{"compound": "MgZrZn2", "space_group": "Fm-3m", "method": "MACE-MPA-0 (machine-learned potential)", "formation energy [eV per atom]": -0.21}
{"compound": "Pt2CuGa", "space_group": "P4/mmm", "method": "GGA-PBEsol", "formation energy [eV per atom]": -0.49}
{"compound": "CsRbLi4BiSb", "space_group": "Pmm2", "method": "AM05", "formation energy [eV per atom]": -0.50}
{"compound": "BiAuOSe", "space_group": "Cmme", "method": "rev-vdW-DF2", "remark": "doubtful: it includes the strain energy of another functional's geometry", "formation energy [eV per atom]": -0.68}
{"compound": "YZnNS", "space_group": "R-3m", "method": "r2SCAN meta-GGA", "remark": "doubtful: it includes the strain energy of another functional's geometry", "formation energy [eV per atom]": -1.06}
{"compound": "Ta2W2Al", "space_group": "I4/mmm", "method": "r²SCAN+rVV10", "formation energy [eV per atom]": -0.06}
{"compound": "Zr2VN3", "space_group": "Amm2", "method": "GGA-PBEsol", "formation energy [eV per atom]": -1.35}
{"compound": "Ga3AlBi3As", "space_group": "Pm", "method": "rVV10", "remark": "doubtful: it includes the strain energy of another functional's geometry", "formation energy [eV per atom]": 0.01}